DFT results

According to LDA, PtSi2 (Fm-3m) has a calculated bandgap of 0.00 eV. At the AM05 level, BaCaAu6Ga2 (P4mm) (2 + 2 superlattice) shows a calculated bandgap of 0.00 eV. According to HSE06, scheelite-type barium molybdate has a calculated bandgap of 5.52 eV. Measurements on BaMoO4 (I41/a) find an optical gap of 4.47 eV (scheelite, powder, ball-milled 30 min at 850 rpm, crystallite size 27 nm, UV-Vis absorption). According to HSE06, tetragonal YNi2Ge2 (P4/nmm, no. 129) has a calculated bandgap of 0.00 eV. At the r2SCAN level, hexagonal Cu2SnSb (P-6m2, no. 187) shows a calculated bandgap of 0.00 eV. According to HSE06, orthorhombic BaSrMgZnN (Pmm2, no. 25) (periodic 2/2 multilayer) has a calculated bandgap of 0.00 eV. At the LDA level, orthorhombic CdTiAlGa (Pmmm, no. 47) (periodic 3/3 multilayer) shows a calculated bandgap of 0.00 eV. According to PBEsol, cubic LiIrNiGa (F-43m, no. 216) has a calculated bandgap of 0.00 eV. According to HSE06, tetragonal LaLuV2O8 (I-4m2, no. 119) (periodic 1/1 multilayer) has a calculated bandgap of 4.47 eV. According to LDA, ZrTiSiGe (Pmmm) (1 + 1 superlattice) has a calculated bandgap of 0.00 eV. According to rSCAN, tetragonal HfZrNi2Au2Si4 (P-4m2, no. 115) (periodic 1/1 multilayer) has a calculated bandgap of 0.00 eV. According to HSE06, hexagonal molybdenum diarsenide (P63/mmc, no. 194) has a calculated bandgap of 0.00 eV. As measured, MoAs2 (C2/m) has a band gap of 0 eV (a metal, no gap). At the LDA level, tetragonal ordered Ta0.5Nb0.5Al3 (P4/mmm, no. 123) (periodic 1/1 multilayer) shows a calculated bandgap of 0.00 eV. At the LDA level, monoclinic Ge2BiAsSe2 (P21/m, no. 11) (periodic 2/2 multilayer) shows a calculated bandgap of 0.00 eV. According to r2SCAN0, rhombohedral NaLiPbGeBr3Cl3 (R3, no. 146) (periodic 2/2 multilayer) has a calculated bandgap of 5.12 eV. According to rev-vdW-DF2, a 2D slab of LaFI2 (two monolayers in the same orientation, iodine above lanthanum) has a calculated bandgap of 2.58 eV. According to PBEsol, triclinic ordered NiZr0.5Ti0.5 (P-1, no. 2) (periodic 4/4 multilayer) has a calculated bandgap of 0.00 eV. According to HSE06, tetragonal SrMgCu2 (P4/mmm, no. 123) has a calculated bandgap of 0.00 eV. According to TM, orthorhombic Ni2CuSn (Amm2, no. 38) has a calculated bandgap of 0.00 eV. At the PBEsol level, orthorhombic dicobalt carbide (Pnnm, no. 58) shows a calculated bandgap of 0.00 eV. At the MS-PBEl level, tetragonal Fe4Ni2AlGa (P-4m2, no. 115) (periodic 1/1 multilayer) shows a calculated bandgap of 0.00 eV. At the HSE06 level, NaCaSb (F-43m) shows a calculated bandgap of 2.20 eV. At the HSE12 level, monoclinic MnCrB2 (P2/c, no. 13) (periodic 2/2 multilayer) shows a calculated bandgap of 0.00 eV. According to HSE06, tetragonal ditantalum silicide (I4/mcm, no. 140) has a calculated bandgap of 0.00 eV. Experiment gives it a band gap of 0 eV (metallic, no gap).